{"compound": "LaSc3", "space_group": "P-6m2, No. 187", "method": "hybrid DFT (HSE06)", "remark": "without LO-TO splitting", "top optical phonon [cm-1]": 215}
{"compound": "Hg2Al", "space_group": "P63mc, No. 186", "method": "MACE-MPA-0 (machine-learned potential)", "remark": "without LO-TO splitting", "top optical phonon [cm-1]": 166}